{"formula": "reaction Ir(C2H4)2(Cp)* → Ir(C2H4)2* + (Cp)* on Ir(111)", "xc": "RPBE//rev-vdW-DF2", "remark": "the path may rise further; only an estimate, as no saddle converged", "ETS relative to the gas-phase reactant [eV]": 1.09}
{"formula": "the reaction NH3* → NH2* + H* on Mo(321) precovered with 9.0 C per nm²", "case": "1.11 nm² cell", "xc": "rev-vdW-DF2", "remark": "this method missed its lab check on clean surfaces' barriers; the surface itself rearranges; the search may have missed a lower arrangement of the layer; may include a further rebuilding of the surface; any barrier to entering the layer is left out", "ETS relative to the gas-phase reactant [eV]": -0.42}
{"formula": "reaction Ru(acac)3* → Ru(CH3C(O)CHC(CH2)O)(acac)2* + H* on Ru(0001) precovered with 5.7 NH per nm²", "case": "1.59 nm² cell, acac: acetylacetonate", "xc": "RPBE//rev-vdW-DF2", "ETS relative to the gas-phase reactant [eV]": 2.72, "change in transition-state energy from the clean surface, with both energies relative to the gas [eV]": 1.43}
{"formula": "SiH₃N(C(CH₃)(NCH₃))(CH₃)* → SiH₂N(C(CH₃)(NCH₃))(CH₃)* + H* on the Rh(111) surface", "xc": "rev-vdW-DF2", "remark": "this method missed its lab check; it probably has a faster way to split; only an estimate, as no saddle converged; a reactant or product has no intact minimum", "ETS relative to the gas-phase reactant [eV]": -0.53}
{"formula": "reaction HCl* → Cl* + H* on Si-terminated tetragonal MoSi2(112) precovered with 8.1 Cl per nm²", "case": "1.24 nm² surface supercell", "xc": "optB88-vdW//rev-vdW-DF2", "remark": "the same calculation in rev-vdW-DF2 missed its lab check on clean surfaces' barriers; the layer has a lower arrangement that the search missed; the surface itself rearranges; counts from the reactant's rearranged layer; the top may be too high, as its layer is in a higher form than the reactant's; may include a further rebuilding of the surface", "ETS relative to the gas-phase reactant [eV]": 0.78, "change in transition-state energy from the clean surface, with both energies relative to the gas [eV]": 0.83}